Simulation summary

compound, system, functional, remark, cation–anion polar displacement along the film normal in cation plane 1 [Å], cation–anion polar displacement along the film normal in cation plane 2 [Å], cation–anion polar displacement along the film normal in cation plane 3 [Å], cation–anion polar displacement along the film normal in cation plane 4 [Å], cation–anion polar displacement along the film normal in cation plane 5 [Å], cation–anion polar displacement along the film normal in cation plane 6 [Å]
wurtzite Al0.75Y0.25N(0001) sandwiched between short-circuited Co(0001) electrodes, "8 cation planes thick, ordered alloy with zigzag chains of the rarer cation, hcp Co strained to fit the film, abrupt single-domain model, planes counted from the interface that the polarization points away from", r2SCAN+rVV10, not checked against measurements, 0.57, 0.57, 0.58, 0.58, 0.58, 0.58
Pca2_1 Hf0.5Zr0.5O2(111) ferroelectric capacitor with Pt(111) electrodes under short-circuit boundary conditions, "6 cation planes thick, ordered alloy, fcc Pt strained to fit the film, abrupt single-domain model, polarization counted from cubic fluorite, with 1 O added for each outermost cation at its top interface, polarized away from the top interface, planes counted from the interface that the polarization points away from", r2SCAN+rVV10, not checked against measurements; an electrode reconstructed, 0.11, 0.14, 0.14, 0.14, 0.14, 0.20
short-circuited W(110)/wurtzite Al0.67Sc0.33N(0001)/W(110) capacitor, "8 cation planes thick, ordered alloy with zigzag chains of the rarer cation, bcc W strained to fit the film, abrupt single-domain model, with 1 N added for each outermost cation at its top interface, polarized away from the top interface, planes counted from the interface that the polarization points away from", r2SCAN+rVV10, not checked against measurements; an electrode reconstructed, 0.43, 0.46, 0.46, 0.46, 0.46, 0.46